Calculated properties

formula  symmetry  case  functional  maximum long-time d-shell magnetic moment in the paramagnetic phase [μ_B]  maximum instantaneous local moment of a d shell [μ_B]
Cu2Sb-type MnAlGe  P4/nmm, no. 129  +2% (110) biaxial strain, out-of-plane dimension fixed  PBEsol+DMFT  2.298  2.813